Simulation summary

Pt2IrV (P4/mmm) | r²SCAN | formation energy -0.47 eV/atom
lithium hexafluoroplumbate (P-31m) | PBE | volume 12.0 Å³/atom
Pt4Fe2Mn2B (P4/mmm) | r²SCAN | volume 13.6 Å³/atom
ordered Mg0.8Zn0.2S (P3m1) | r2SCAN+rVV10 | calculated band gap 2.04 eV
Sr2CoSbO6 (Cmc21) | r²SCAN | formation energy -2.21 eV/atom
Al4Mo (Im-3m) | r²SCAN | calculated least direct gap 0.21 eV
CoMnB4 (Pbam) | r²SCAN | largest atomic moment 3.84 μB | magnetisation 0.00 T | size of the spin polarisation at Fermi level 0.0 % | lead of parallel spins over the best other order -117.6 meV per magnetic atom
CaNaP (F-43m) | an optimally tuned hybrid | calculated band gap 3.16 eV
Sn2Zr6Ge (P-62m) | r²SCAN | volume 22.1 Å³/atom
Cu4Zr3Mg (Im-3m) | PBE | bulk modulus 108 GPa
Mn6K5Sb4As2 (I4/mmm) | PBE | energy above competing phases 71 meV/atom | states at Fermi level 0.16 per eV per atom
Mg2LaH7 (P41212) | HSE06 | calculated least direct gap 3.94 eV